B6 Ta1 Ti2 Zr1 (space group No. 38) by r²SCAN -> cell volume per atom 10.0 Å3/atom
Al2 Br5 Ga1 Te1 (space group No. 6) by HSEsol -> cell volume per atom 34.3 Å3/atom
Ce1 Pt3 (space group No. 221) by r²SCAN -> cell volume per atom 17.8 Å3/atom
spinel nickel orthogermanate by r²SCAN -> cell volume per atom 9.9 Å3/atom
Fr4 Po2 Se1 Sn1 (space group No. 8) by r²SCAN+rVV10 -> cell volume per atom 53.2 Å3/atom
KPa(BO3)2 (space group R-3) by r²SCAN+rVV10 -> cell volume per atom 13.9 Å3/atom
Cs3 F4 S2 Sb1 (space group No. 156) by r²SCAN+rVV10 -> cell volume per atom 27.3 Å3/atom
Co2 Fe2 O11 Sr4 (space group No. 25) by r²SCAN -> cell volume per atom 12.0 Å3/atom